DFT results

monoclinic GeS (P21/m, no. 11), P_S by r2SCAN+rVV10 with HSE06 band edges (remark: The perfect crystal gains by a distortion that a defect or a carrier set off in another calculation, so it is probably unstable at 0 K, and these numbers are for the undistorted form) => transition level above valence band (0/-1) 0.01 eV, transition level below conduction band (0/-1) 0.46 eV
monoclinic Zn2Sn2As3N (C2, no. 5), Li_Zn by r2SCAN with HSE06 band edges => transition level above valence band (0/-1) 0.01 eV, transition level below conduction band (0/-1) 0.27 eV
triclinic RbZn2(HPO4)(PO4) (P-1, no. 2), F_O, 2i Wyckoff site with reduced coordinates (0.43, 0.7, 0.55) by HSE06 => transition level above valence band (+1/-1) 3.69 eV, transition level below conduction band (+1/-1) 2.27 eV
Se2S (C2), As on S's site by DD-RSH-CAM => transition level above valence band (0/-1) 1.08 eV, transition level below conduction band (0/-1) 1.18 eV
triclinic Ga27As26N (P1, no. 1), O_N by HSE06 => transition level above valence band (+1/0) 0.87 eV, transition level below conduction band (+1/0) 0.19 eV, transition level above valence band (0/-1) 0.91 eV, transition level below conduction band (0/-1) 0.16 eV
monoclinic Ag2P3 (C2/m, no. 12), C_P, 4i Wyckoff site with reduced coordinates (0.32, 0, 0.03) by r2SCAN with HSE06 band edges => transition level above valence band (0/-1) 0.25 eV, transition level below conduction band (0/-1) 0.77 eV
tetragonal Hf3GeO8 (I-42m, no. 121), O_i by HSE06 => transition level above valence band (+2/+1) 0.79 eV, transition level below conduction band (+2/+1) 5.59 eV, transition level above valence band (+1/0) 0.81 eV, transition level below conduction band (+1/0) 5.57 eV, transition level above valence band (0/-2) 2.69 eV, transition level below conduction band (0/-2) 3.70 eV
cubic Zn4Te3Se (P-43m, no. 215), F_Te by r2SCAN+rVV10 with HSE06 band edges => transition level above valence band (+1/-1) 1.29 eV, transition level below conduction band (+1/-1) 0.80 eV
hexagonal La2O3, Pd_La by HSE06 (remark: further charges may be stable) => transition level above valence band (+3/+2) 0.63 eV, transition level below conduction band (+3/+2) 4.65 eV, transition level above valence band (+2/+1) 1.21 eV, transition level below conduction band (+2/+1) 4.07 eV, transition level above valence band (+1/-1) 1.24 eV, transition level below conduction band (+1/-1) 4.03 eV
orthorhombic BaYCuTe3 (Cmcm, no. 63), Mg_Cu by HSE06 => transition level above valence band (+1/0) 1.13 eV, transition level below conduction band (+1/0) 0.03 eV
orthorhombic SrAg2SiS4 (I222, no. 23), N_S by DD-RSH-CAM => transition level above valence band (0/-1) 0.04 eV, transition level below conduction band (0/-1) 2.22 eV
SrCa3Ge2 (Pmc21), N on Ge's site, site 2b at 0.5 0.15 0.28 by r2SCAN with HSE06 band edges => transition level above valence band (+1/0) 0.46 eV, transition level below conduction band (+1/0) 0.35 eV